Computed values

Crystal; Space group; Case; Method; Remark; Result
RuSi (ruthenium monosilicide); Pm-3m; interstitial Na (Na_{i}) diffusion; r²SCAN; -; "Bader charge on Na at the saddle point 0.66 e; Na magnetic moment at the saddle point 0 Bohr magnetons; relaxation volume at the saddle point 28.2 Å^3; nearest sodium-silicon distance at the transition state 2.27 Å; nearest sodium-ruthenium distance at the transition state 2.33 Å"
InGaZnO4; P2/m; Co on Ga's site, Ga and Zn ordered in rows, charge -1, spin 3/2, about Cs symmetry, nucleus: O with 2 Zn at 1.94 Å, 1 Co at 2.00 Å and 1 Ga at 2.01 Å, 2.0 Å from the atom with the most spin; r2SCAN on HSE06 geometries; -; "eQV_zz/h at the ¹⁷O nucleus 0.78 MHz; spin density integrated over the atom's Voronoi cell 0.069 electrons"
the reaction N2H4* → 2 NH2* on Mo(321) precovered with 12.6 NH per nm²; -; 1.11 nm² cell; rev-vdW-DF2; not checked against measurements; energy change of the surface reaction, each species adsorbed on its own -3.93 eV
bare tetragonal SrTiO3(001), SrO-ended; -; ordered monolayer of the phosphonic acid C18H39O3P (R-PO(OH)2 → RPO3H* + H*, R = octadecyl, H* on a surface anion), 3.3 molecules/nm², 1 per cell; rev-vdW-DF2; "not checked against measurements; protons moved, so the layer isn't quite the equation's product; includes a rearrangement of the surface"; "SAM formation energy per molecule vs the unfunctionalized surface and gas-phase precursor (negative if exothermic) -4.56 eV; monolayer formation energy per unit area from the uncoated surface and the gas (negative if favourable) -15.1 eV/nm²"
bare β-Si3N4(0001); -; C atom (bonded to 2 O, and to N of the surface) of intact adsorbed CO2, coverage 0.67 per nm²; HSE06 ΔSCF on r2SCAN+rVV10 geometries; "its lab check passed, but had no case like this; the surface is metastable, as it has a lower form; less sure, as electrons probably drifted into a level that the hole pulls down"; BE(C 1s) relative to E_vac of the surface prior to adsorption (single-line experimental calibration) 295.96 eV
AlN (aluminum nitride); -; Li–Si complex (Li_{Al}–Si_{Al}), charge -1, atom: Si with 4 N at 1.70 to 1.80 Å, part of the defect; r2SCAN ΔSCF; "such values missed their lab check; the frozen core may make Si's shifts 10 to 20% too large"; "Si 2p core-level shift with respect to Si_Al in the +1 charge state -1.22 eV; initial-state term of ΔEB(Si 2p) (reference: Si on the Al site, defect charge +1) -1.23 eV; Si 2p XPS shift due to final-state effects (referenced to silicon substituting for aluminum in the +1 charge state) 0.01 eV"
amorphous oxide of Ga and Zn in the atomic ratio 1:2; -; "Ga atom (bonded to 4 O; 2.40 Å from the defect) at interstitial H (charge +1; as a hydroxyl; nearest metals Zn at 2.4 Å, Ga at 2.4 Å, Zn at 2.5 Å, Zn at 2.7 Å and Ga at 2.9 Å)"; r²SCAN; "not checked against measurements; a learned potential made the glass; without the cell's charged background, about 0.2 eV higher per unit of positive charge; with the core hole its sign may differ"; "initial-state contribution to the Ga 1s binding energy shift from the average over Ga atoms in the defect-free film -0.04 eV; initial-state gallium 1s core-electron binding energy minus that of the same atom without the defect 0.26 eV"
WO3 (tungsten trioxide); P21/c; Re dopant on a W site (Re_{W}); r2SCAN with HSE06 band edges; a further charge may be stable; "most positive stable charge state 1 e; lowest thermodynamically stable charge state 0.00 e"
HfO2(-111) (monoclinic, clean surface); -; F atom (bonded to Cl) of intact adsorbed ClF3, adsorbed at a surface density of 0.76 × 10¹⁴ per cm²; r2SCAN ΔSCF on r2SCAN+rVV10 geometries; "not checked against measurements; at best metastable, as a reacted form is lower; less sure, as electrons probably drifted into a level that the hole pulls down"; "F 1s core-electron binding energy shift (ΔCEBE) from F attached to Cl by a bond of 1.61 Å in gaseous ClF3 -5.21 eV; final-state (screening) part of the F 1s shift (relative to F bonded to Cl in gaseous ClF3, 1.61 Å from its heavy neighbour) -2.60 eV"
near-interface Ge dangling bond backed by three Ge, HfO2 on Ge(001); -; 0.7 Å into the Ge from interface 2, the lower (001) face of Ge against HfO2, total charge 0, reaction: Ge• + H2 → Ge-H + H; LC-ωPBE; "one path at one site in one model; an end point may not be fully relaxed; may include a change elsewhere in the stack; not checked against measurements"; reaction energy for infinitely separated reactants and products 1.19 eV
bare wurtzite ZnO(10-10); -; etch step Cl2(g) → Cl (on 1 O and 1 Zn) + Cl (on 2 Zn), with the surface's Zn-O formed, and Zn-O parted (Cl2 breaking its Cl-Cl bond), 1.34 nm² cell; rev-vdW-DF2//r2SCAN+rVV10; not checked against measurements; "adsorption energy ΔE_ads of the unreacted species (more negative = more strongly bound) -0.79 eV; product energy relative to the separated reactants -1.12 eV"
amorphous oxide of Ga and Zn in the atomic ratio 1:1; -; O atom (bonded to 2 Ga and 1 Zn at 1.85 to 2.00 Å), no defects, quench #8; r2SCAN with semicore states; "such values missed their lab check; a learned potential made the glass"; ¹⁷O quadrupole coupling constant (C_Q) 5.33 MHz
W2N; I41/amd; free-standing 0.79 nm thick (001) film, 12 atomic layers, both faces W-terminated and cut 0.14 Å above the next N layer, 300 K, current along the less conductive in-plane <100> axis; RPBE on rescaled r2SCAN geometries; not checked against measurements; "ballistic conductance per unit width at E − EF = -0.2 eV 6.48 G₀/nm; ballistic conductance per unit width at E − EF = -0.1 eV 6.41 G₀/nm; ballistic conductance per unit width at E − EF = +0.1 eV 4.27 G₀/nm; ballistic conductance per unit width at E − EF = +0.2 eV 4.88 G₀/nm"
TiN(111), with a full layer of NH in the places of the next N; -; Hf atom (bonded to 4 I, and to 3 N of the surface) of intact adsorbed HfI4, coverage 1.08 per nm²; r2SCAN+rVV10; an idealized termination; "d_min(Hf–I) 2.93 Å; maximum bond distance r_max(Hf–I) 3.03 Å; shortest Hf–N bond length to the surface 2.24 Å; distance from Hf to the farthest surface N atom bonded to it 2.34 Å; vertical offset Δz from the highest non-H atom of the pre-adsorption surface 1.7 Å"
pristine p(2×2)-reconstructed Ge(100) with buckled dimers; -; "N atom (bonded to 2 C and Ti, and to Ge of the surface; one of 2 alike) of intact adsorbed Ti(NMe2)4, adsorbed at a surface density of 0.78 × 10¹⁴ per cm²"; r2SCAN+rVV10; -; "d_min(N–C) 1.47 Å; maximum bond distance r_max(N–C) 1.48 Å; bonded N–Ti distance 2.25 Å; distance from adsorbate N to the bonded surface Ge atom 2.01 Å; vertical offset Δz from the highest non-H atom of the pre-adsorption surface 1.4 Å"
CH3OH on the Rh(211) surface at a hexafluoroacetylacetonate precoverage of 1.7 nm⁻²; -; 1.78 nm² cell, hfac: hexafluoroacetylacetonate; r2SCAN+rVV10//rev-vdW-DF2; "the same calculation in rev-vdW-DF2 missed its lab check on clean surfaces; the layer has a lower arrangement that the search missed; the search may have missed a lower arrangement of the layer; the slab's lower magnetic state isn't used"; E_ads (negative if bound) -1.39 eV
aqueous cleavage of the Si-Si bond of SiF-Si at a corner of a ten-atom cage cut from silicon and capped with H, as on a (111) face (a cluster model of silicon) by acid hydrolysis with H3O⁺; -; associative attack at 1 molar etchant, with 3 more water molecules included explicitly; LC-ωPBE-D3(BJ)/SMD//B3LYP-D4; "this method missed its lab check; probably too high, as the hydronium must stay beside the bond"; "ΔG‡(TS1) vs. separated reactants (Si–O formation + H transfer, 25 °C) 125.1 kJ mol⁻¹; G_rel of the 1st intermediate (adduct, T = 25 °C, referenced to separated reactants) 119.6 kJ mol⁻¹; Gibbs free energy of the second intermediate (bond cleaved, new group on the central atom) relative to the separated reactants at 25 °C 183.5 kJ mol⁻¹; G(product complex) − G(separated reactants) at 25 °C -19.8 kJ mol⁻¹"
amorphous In-Ga oxide (In:Ga = 2:1); -; "Ga atom (neighbours O at 1.82, 1.83, 1.83 and 1.94 Å; nearest metal Ga at 3.00 Å; 3.17 Å from the defect) at interstitial H (charge +1; as a hydroxyl; nearest metals In at 2.5 Å, In at 2.6 Å, In at 2.7 Å, In at 2.7 Å and Ga at 3.2 Å)"; r²SCAN; "such values missed their lab check; a learned potential made the glass"; "⁷¹Ga quadrupolar coupling constant C_Q 21.1 MHz; quadrupolar asymmetry parameter ηQ 0.89"
gas-phase electron-impact dissociative ionization e + Fe(CO)4(PF3) → Fe(CO)3(PF3)⁺ + CO + 2e; -; -; PBE0-D3(BJ)//ωB97X-D3(BJ); "not checked against measurements; the double hybrid and the other functionals disagree; a ground state's spin is unsure"; thermochemical onset at 0 K 8.98 eV
surface step NH2* + O* → NH* + OH* on the Si/Ti-terminated (0001) face of Ti5Si3; -; -; harmonic transition-state theory on rev-vdW-DF2; "this method missed its lab check on barriers; the program warned about an electronic state; a much lower path may exist"; 300 °C reverse rate constant per site at unit coverages, log10(k/s⁻¹) -4.4
fluorinated β-Ga2O3 (010) surface in reconstructed form, terminal and bridging F present, with 2.2 O per nm² replaced by 2 F each; -; removal of one surface atom as GaF3(g), simulation cell with a 1.37 nm² cross-section parallel to the surface; rev-vdW-DF2//r2SCAN+rVV10; "not checked against measurements; a rebuilt layer, which a real surface needn't reach; an upper bound"; E_rem, lowest value among the sites found, any ligands sourced from the surface 3.81 eV
a-Nb2O5; -; one N2 molecule, at one cell's bottleneck, in a ring of 7 Nb and 7 O atoms, centred 2 Å from the nearest atom of the undisturbed glass, closest contact N to O 2.38 Å; PBE0-D3(BJ) on r2SCAN+rVV10 geometries; "not checked against measurements; a learned potential made the glass; bonds of the glass change; a lower path may be missing; the energy may include a settling of the glass"; diffusion activation energy ED (maximum along the most favourable pathway through the glass, measured from the most stable site) 3.01 eV
transition state of the gas-phase ligand exchange Ru(CH2CHCH2)2(cod) + AlCl3 → Ru(CH2CHCH2)(cod)Cl + Al(CH2CHCH2)Cl2; -; "singlet path, step 1 of 2; cod: 1,5-cyclooctadiene"; ωB97X-D3(BJ); -; "Ru–C distance (bond broken in the reaction) 2.36 Å; Ru-C Mayer bond order (bond broken by the reaction) 0.88; Al–Cl distance (bond broken in the reaction) 2.14 Å; Al-Cl Mayer bond order (bond broken by the reaction) 0.98; d(Ru–Cl) for the bond formed by the reaction 3.75 Å; Mayer bond order of the Ru–Cl bond formed in the reaction 0.05"
the reaction Zr(CH3O)(MeCp)2(CH3)* + H* → Zr(MeCp)2(CH3)* + CH3OH* on Al-terminated D023-ZrAl3(110); -; -; harmonic transition-state theory on r2SCAN+rVV10//rev-vdW-DF2; "the same calculation in rev-vdW-DF2 missed its lab check on barriers; the saddle is only one stage's, and another may be higher; the barrier may be too low, as DFT didn't follow the whole path; DFT didn't follow the whole path"; "log10 of the forward reaction rate per site in s⁻¹ at unit coverages and 200 °C -11.2; log10 of the forward reaction rate per site in s⁻¹ at unit coverages and 300 °C -6.9; log10 of the forward reaction rate per site in s⁻¹ at unit coverages and 400 °C -3.8; 300 °C reverse rate constant per site at unit coverages, log10(k/s⁻¹) 0.3"
reaction Ni(CH2CHCH2)(Cp)* + H* → Ni(Cp)* + CH3CHCH2* on Al-terminated NiAl(100); -; -; r2SCAN+rVV10//rev-vdW-DF2; this method puts whole depositions too far uphill; energy change of the surface reaction, each species adsorbed on its own -0.98 eV
reaction Ru(CH2CHCH2)2(cod)* → Ru(CH2CHCH2)2* + cod* on Ru(0001) precovered with 7.5 NH per nm²; -; 1.59 nm² cell, cod: 1,5-cyclooctadiene; r2SCAN+rVV10//rev-vdW-DF2; "the same calculation in rev-vdW-DF2 missed its lab check on clean surfaces' barriers; the layer has a lower arrangement that the search missed"; "activation barrier relative to the adsorbed reactant 2.50 eV; transition-state energy relative to the gas-phase reactant 1.42 eV"
zircon-type ZrSiO4; -; Mo dopant on a Zr site (Mo_{Zr}); HSE06; -; "nearest-neighbor Mo-O distance (charge state -1) 2.10 Å; molybdenum displacement from the lattice site in the -1 charge state 0.34 Å; nearest-neighbor Mo-O distance (charge state -2) 2.18 Å; molybdenum displacement from the lattice site in the -2 charge state 0.02 Å"
amorphous Ga-Zn oxide (Ga:Zn = 5:1); -; "Ga atom (bonded to 4 O; 3.01 Å from the defect) at an O vacancy holding one H (charge +1; as H on metal; the missing O was bonded to 3 Ga; nearest metals Ga at 1.6 Å, Ga at 1.9 Å, Ga at 3.0 Å, Ga at 3.2 Å and Ga at 3.6 Å)"; HSE06 on r2SCAN geometries; "such values missed their lab check; a learned potential made the glass; includes a lasting rearrangement of the glass"; ⁷¹Ga quadrupolar coupling constant C_Q 15.6 MHz
α-cristobalite SiO2(101) with 4.9 single silanols per nm²; -; reaction O-H* + ZrBr4 → O-ZrBr3* + HBr (first ligand exchange), 1.63 nm² cell; r2SCAN+rVV10; -; "zero-point correction to the barrier height measured from the adsorbed reactants -0.07 eV; zero-point energy of the transition state relative to that of the isolated reactants -0.05 eV; ZPE correction to the pre-reaction adsorption energy 0.03 eV; ΔZPVE from isolated reactants to isolated products -0.13 eV"
CuCl2(001); -; reaction Cu* + 2 Cl* + CH3SH(g) → Cu vacancy + CuCl(SCH3)(g) + HCl(g) at a top Cu atom (originally bonded to 4 Cl), simulation cell with a 1.67 nm² cross-section parallel to the surface; rev-vdW-DF2//r2SCAN+rVV10; "r2SCAN+rVV10 missed its lab check on which materials etch; a lower magnetic state may exist; its electronic state is in doubt"; ΔE_rxn per atom removed (overall reaction) 2.52 eV
Ti(C6H6)2* on Si-terminated C54-TiSi2(111) precovered by Cl* at 8.8 nm⁻²; -; 1.82 nm² of surface per periodic cell; optB88-vdW//rev-vdW-DF2; "the same calculation in rev-vdW-DF2 missed its lab check on clean surfaces; the surface itself rearranges; an adsorbed state may be short-lived; the layer has a lower arrangement that the search missed; may include a further rebuilding of the surface; it binds differently on the clean surface"; weakening of adsorption relative to the clean surface (positive if weaker) -0.53 eV
gaseous Ir(C2H4)(CO); -; name: carbonyl(ethylene)iridium; binary-encounter-Bethe (BEB) theory on G0W0 levels//ωB97X-D3(BJ); not checked against measurements; "peak value of the total electron ionisation cross-section Q_ion 16.6 Å²; electron impact energy at maximum σ_ion 72 eV"